DFT results

We ran r²SCAN+rVV10 on CeTi$_{2}$O$_{6}$ in C2/m and found that its calculated density is 4.97 g/cm3, its decomposition energy (negative if stable) is 14 meV per atom and its crystal binding energy relative to isolated atoms is 6.97 eV per atom.
When Fe$_{3}$Sn$_{2}$Ge in P6/mmm is calculated with r2SCAN, the average volume per atom is 17.3 Å³ per atom.